Simulation summary

| Compound | Symmetry | Theory | Ba-projected mean phonon frequency [1/cm] | Bi-projected mean phonon frequency [1/cm] |
|---|---|---|---|---|
| orthorhombic Bi3Ba2 | Immm | r2SCAN+rVV10 | 76 | 59 |